Computed values

Crystal, System, Theory, Remark, Excess energy over a mechanical mixture of 0.5 perovskite CaTiO₃ and 0.5 perovskite LaGaO₃ [meV per formula unit]
"CaTiO₃ (perovskite, 8 f.u. cell, 4 La in place of Ca, 4 Ga in place of Ti)", "quasi-random site occupation (one cell), zero-stress geometry", r2SCAN+rVV10, not checked against measurements; the perovskite cell's tilts and polarity may come from its cation order, 40.9